Simulation summary

With RPBE//r2SCAN+rVV10, we obtain for the removal of one surface atom as Cu(g) on Cl-covered Cu(100) at a coverage of 3.9 Cl atoms/nm², starting from the clean surface (in-plane supercell area: 1.01 nm2) (remark: not checked against measurements; an upper bound) a removal energy (at the easiest site found, with any ligands taken from the surface) of 3.15 eV.
Calculations on Si nitride Si-N scission by HF (Si(NH2)3-N(SiH3)2 cluster, aqueous phase) (3 additional explicit water molecules, 1 M etchant, associative mechanism) with LC-ωPBE-D3(BJ)/SMD//B3LYP-D4 (remark: this method missed its lab check; probably overstates the barrier, as another protonated group would leave first; ωB97M-V's Si-N barriers are far below those from measured etch rates) yield a Gibbs energy barrier at 25 °C (largest rise from the reactants or any minimum reached first, even off the path) of 75.3 kJ/mol and a log10 of the Eyring rate per bond in s⁻¹ (25 °C, 1 mol/L of etchant) of -0.4.
Calculations on the gas-phase dissociative electron attachment e⁻ + V(OMe) → V⁻ + OCH3 with r2SCAN-D4//ωB97X-D3(BJ) (remark: not checked against measurements) yield a thermochemical threshold energy at 0 K of 3.46 eV.
Calculations on MoCl5 adsorbed on a full inhibitor layer of pyrrole (bound by pyrrole → C4H4N* + ½ H2; 4.6 per nm²), less one molecule per cell, on clean (110) surface of molybdenum (1.54 nm² periodic slab model) with transition-state theory on optB88-vdW//r2SCAN+rVV10 (remark: not checked against measurements; the inhibitors move aside, over an unknown barrier; with estimated vibrations) yield a Arrhenius activation energy of molecular desorption (400 °C) of 2.94 eV, a log10 of the rate constant of molecular desorption in s⁻¹ (250 °C) of -10.3, a log10 of the rate constant of molecular desorption in s⁻¹ (400 °C) of -3.9 and a log10 of the rate constant of molecular desorption in s⁻¹ (550 °C) of 0.1.
With RPBE on rescaled r2SCAN geometries, we obtain for a freestanding 0.63-nm-thick (110)-oriented thin film of cubic RuAl (Pm-3m) (thickness: 3 atomic layers, adsorbate: F (ordered, top side only), coverage: 7.9 atoms/nm²) a density of states at the Fermi level (per atom of the conductor) of 1.01 states/(eV atom).
Calculations on Ti substituting for Si in 3C-SiC (F-43m) with r2SCAN with HSE06 band edges (remark: this method missed its lab check) yield an only stable charge of 0.00 e.
Calculations on P at an interstitial site in cubic Al (Fm-3m) with DFT-r2SCAN (remark: not checked against measurements; a host atom left its site as it relaxed; may not be converged with the cell's size) yield a formation energy relative to that of P's most stable site of 1.70 eV.
Calculations on V-substituted 2H-WSe2 (P63/mmc, 3.12% of W replaced, N_V = 5.0×10²⁰ cm⁻³) (layered bulk, periodic dopants (q = 0), undoped r2SCAN+rVV10 cell, w/o SOC) with r2SCAN on r2SCAN+rVV10 geometries (remark: the same calculation in HSE06 missed its lab check) yield an optical effective mass (undoped host with as many holes in rigid bands) of 0.885 m_e and a unscreened plasma energy (undoped host with as many holes in rigid bands) of 0.886 eV.
Calculations on gaseous SiI(NMe2)3 (name: tris(dimethylamino)iodosilane) with PBE0-D3(BJ)//ωB97X-D3(BJ) (remark: not checked against measurements; the ion is at best metastable) yield an anion vertical detachment energy of 1.79 eV.
With r2SCAN+rVV10, we obtain for the reaction SiH3Cl(g) → SiH2Cl* + H* (dissociative adsorption) at facing atoms of two dimer rows (bare Si and bare Si) on pristine Si(001)(2×1) (computational cell spanning 2.36 nm^2) a Si-Si distance at the transition state (a bond that the reaction forms) of 3.01 Å, a H-Si distance at the transition state (a bond that the reaction forms) of 1.69 Å and a Si-H distance at the transition state (a bond that the reaction breaks) of 1.68 Å.
With r2SCAN on r2SCAN+rVV10 geometries, we obtain for the adsorbed product of the step OH* + EtSH → SEt* + H2O on hydroxyl-covered wurtzite-type ZnO(0001) bearing 5.6 bridge-bonded OH groups per square nanometer (at a coverage of 0.92/nm²) (remark: the slab has an unscreened polarization field; the product may have lower forms) a shift of the vacuum level by the adsorbate (relative to the adsorbate-free surface) of 0.35 eV.
Calculations on gaseous BF3(thf) (name: trifluoro(tetrahydrofuran)boron) with ωB97M-V without VV10//ωB97X-D3(BJ) yield a dipole moment of 6.53 D.
With DFT-r2SCAN, we obtain for wurtzite GaN with 2.08% of the anions replaced by As (no external stress, supercell composition Ga48N47As) (remark: not checked against measurements) a static permittivity perpendicular to c (at fixed strain) of 9.84 and a static permittivity along c (at fixed strain) of 10.92.
With rev-vdW-DF2, we obtain for the reaction CCCCC* → CCCC* + C* on Ni/Si-terminated NiSi(111) (remark: this method missed its lab check; the surface itself rearranges) an activation barrier from the adsorbed reactant of 1.83 eV.
Calculations on a Zn atom (bonded to 4 O; 3.63 Å from the defect) at interstitial H (charge -1; as H on metal; nearest metals Zn at 1.7 Å, In at 1.9 Å, Zn at 2.6 Å, Zn at 2.8 Å and Zn at 3.2 Å) in indium zinc oxide (amorphous, 1 In per 3 Zn) with LAK on r2SCAN geometries (remark: such values missed their lab check; a learned potential made the glass; usually not the lowest form at this charge) yield a quadrupole coupling C_Q of ⁶⁷Zn of -27.0 MHz.
With r2SCAN+rVV10, we obtain for the (11-20) surface of wurtzite (P63mc) AlN (with water at a chemical potential of -1.5 eV from a free molecule's energy at 0 K, lowest termination found) (remark: not checked against measurements) a water coverage of 11.2 H2O per nm².